WPd2Pt2 [R-3m], (0001) surface
functional: learned potential, on a structure that it relaxed and DFT didn't
adsorption energy of atomic oxygen with the structure optimized and evaluated by a machine-learning potential: 1.33 eV
adsorption energy E_ads of OOH (structure optimized and energy computed with a machine-learning interatomic potential): 3.99 eV
MLP-predicted Ead of O minus that of OOH on the MLP-relaxed structure: -2.66 eV

Heusler ScPt2In, (110) slab
functional: PET-MAD, on a structure that it relaxed and DFT didn't
adsorption energy of atomic oxygen with the structure optimized and evaluated by a machine-learning potential: -0.52 eV
adsorption energy E_ads of CO (structure optimized and energy computed with a machine-learning interatomic potential): -1.21 eV
MLP-predicted Ead of O minus that of CO on the MLP-relaxed structure: 0.69 eV

Rh2PdPt [R3m], (0001) surface
functional: PET-MAD, on a structure that it relaxed and DFT didn't
adsorption energy of atomic oxygen with the structure optimized and evaluated by a machine-learning potential: 1.48 eV
adsorption energy E_ads of OH (structure optimized and energy computed with a machine-learning interatomic potential): 0.51 eV
MLP-predicted Ead of O minus that of OH on the MLP-relaxed structure: 0.97 eV

intermetallic RhIn2 [No. 70], (011) slab
functional: PET-MAD, on a structure that it relaxed and DFT didn't
adsorption energy of atomic oxygen with the structure optimized and evaluated by a machine-learning potential: 0.75 eV
adsorption energy E_ads of CO (structure optimized and energy computed with a machine-learning interatomic potential): -1.88 eV
MLP-predicted Ead of O minus that of CO on the MLP-relaxed structure: 2.63 eV

intermetallic PtGa3 [No. 63], (111) slab
functional: learned potential, on a structure that it relaxed and DFT didn't
adsorption energy of atomic oxygen with the structure optimized and evaluated by a machine-learning potential: -0.27 eV

IrSe2 (iridium selenide) [No. 12], (20-1) slab
functional: PET-MAD, on a structure that it relaxed and DFT didn't
adsorption energy of atomic oxygen with the structure optimized and evaluated by a machine-learning potential: 1.38 eV
adsorption energy E_ads of OH (structure optimized and energy computed with a machine-learning interatomic potential): -0.15 eV
MLP-predicted Ead of O minus that of OH on the MLP-relaxed structure: 1.53 eV

beta-MoNi4, (121) slab
functional: PET-MAD, on a structure that it relaxed and DFT didn't
adsorption energy of atomic oxygen with the structure optimized and evaluated by a machine-learning potential: -0.97 eV
adsorption energy E_ads of OH (structure optimized and energy computed with a machine-learning interatomic potential): -0.79 eV
MLP-predicted Ead of O minus that of OH on the MLP-relaxed structure: -0.18 eV

CdI2-type RhTe2, (0001) slab
functional: PET-MAD, on a structure that it relaxed and DFT didn't
adsorption energy of atomic oxygen with the structure optimized and evaluated by a machine-learning potential: 1.92 eV
adsorption energy E_ads of OH (structure optimized and energy computed with a machine-learning interatomic potential): 0.73 eV
MLP-predicted Ead of O minus that of OH on the MLP-relaxed structure: 1.19 eV

IrTe2 (iridium telluride) [No. 2], (01-1) slab
functional: PET-MAD, on a structure that it relaxed and DFT didn't
adsorption energy of atomic oxygen with the structure optimized and evaluated by a machine-learning potential: 1.79 eV
adsorption energy E_ads of OH (structure optimized and energy computed with a machine-learning interatomic potential): 0.76 eV
MLP-predicted Ead of O minus that of OH on the MLP-relaxed structure: 1.03 eV